Simulation summary

| compound | space group | theory | computed absolute deviation of the optical gap from 3.9 eV [eV] |
|---|---|---|---|
| monoclinic K2CaSnO4 | P2/m, monoclinic | derived from G0W0 with the Bethe-Salpeter equation (from r2SCAN) | 0.02 |
| Ba3Se2Cl2 | R-3m | derived from G0W0 with the Bethe-Salpeter equation (from r2SCAN) | 0.11 |
| tetragonal BaBe2N2 | I4/mcm, tetragonal | derived from G0W0 with the Bethe-Salpeter equation (from r2SCAN) | 1.47 |
| rhombohedral Rb2Sn2O3 | R-3m, rhombohedral | derived from G0W0 with the Wannier-Mott model (from r2SCAN) | 1.46 |
| monoclinic barium amide (Ba(NH2)2) | C2/m, monoclinic | derived from G0W0 with the Bethe-Salpeter equation (from r2SCAN) | 0.18 |
| orthorhombic Al3AsP2 | Cmc2_1, orthorhombic | derived from G0W0 with the Wannier-Mott model (from r2SCAN) | 1.01 |
| orthorhombic potassium peroxide (K2O2) | Immm, orthorhombic | derived from G0W0 with the Bethe-Salpeter equation (from r2SCAN) | 0.58 |
| hexagonal CaHSBr | P6_3mc, hexagonal | derived from G0W0 with the Bethe-Salpeter equation (from r2SCAN) | 1.84 |
| elpasolite Cs2KScCl6 | Fm-3m | derived from G0W0 with the Bethe-Salpeter equation (from r2SCAN) | 1.73 |